Simulation summary

Crystal & Symmetry & Case & Theory & Remark & Result & experiment \\
\hline
InGa3As4 & P-4m2 & neutral Ga-on-As antisite (next to 2 Ga and 2 In), 32-atom cell & LDA & - & mean outward shift of the defect site's first shell of neighbours -0.009 Å; largest shift of a host atom 0.076 Å & - \\
cubic SnSi3C4 & P-43m & - & GGA-PBEsol & - & mean electron mass 0.60 m_e & - \\
orthorhombic molybdenum platinum silicide MoPt2Si3 & Pmc2_1 & neutral missing platinum atom (5-fold site), periodic cell with 24 atoms & optB88-vdW & - & density of states within about 0.4 eV of the Fermi level 0.220 states/eV per atom & - \\
TiSTe & - & arsenic-for-tellurium substitution in a sheet, 1 in every 12 substituted & GGA-PBEsol & doubtful & work function 5.15 eV & - \\
phenacite-type germanium nitride & - & (0001) face, slab thickness = 7.7 Å & HSE06@PBE & - & ionization energy 6.80 eV & - \\
gallium aluminum arsenide GaAl2As3 & - & (100) slab, approx. thickness: 10 Å, orientation: {110} (parent cubic basis), substitution: P for outermost As & GGA-PBE & - & ionization energy 5.32 eV & - \\
monoclinic Sn2GeSiO8 & P2/m & neutral antisite tin on the silicon sublattice, periodic cell with 48 atoms & GGA-PBEsol & - & mean outward shift of the defect site's first shell of neighbours 0.201 Å; largest shift of a host atom 0.214 Å & - \\
monoclinic silver aluminum indium telluride Ag2AlInTe4 & C2 & - & PBE+D3(BJ) & - & theoretical band gap 0.63 eV & - \\
rock-salt zirconium nitride & Fm-3m & sulfur-for-nitrogen substitution, 1 in every 16 substituted & GGA-PBEsol & - & substitution energy 2.33 eV & - \\
L12 NbZn3 & Pm-3m & neutral Zn vacancy, 32-atom cell, Zn-rich & PET-MAD-S 1.6 (machine-learned potential) & - & defect formation energy 2.04 eV & - \\
half-Heusler niobium iron antimonide & - & (110) face, slab thickness = 6.3 Å & GGA-PBE & doubtful & mean distance to the nearest neighbour 2.493 Å; distance between the film's outermost nuclei 4.506 Å; shortest distance between two atoms 2.414 Å & - \\
PbCdTe2 & R-3m & Fe substituting for Pb, 1 in 7 & LDA & - & substitution energy 2.06 eV & - \\
orthorhombic tantala & Cmmm & (010) face, slab thickness = 12.9 Å & GGA-PBE & - & electron affinity 4.56 eV & Ta2O5 (phase not stated): electron affinity 3.3 eV \\
cubic titanium platinum silicide TiPtSi & F-43m & (110) face, slab thickness = 8.3 Å & GGA-PBE & - & surface energy 2.05 J/m2 & - \\
cubic dititanium carbide & - & - & GGA-PBEsol & - & volume 13.0 Å³/atom & - \\
tetragonal Sc2Se2Te & I-4m2 & (100) face, slab thickness = 4.1 Å & GGA-PBE & - & theoretical band gap 1.27 eV & - \\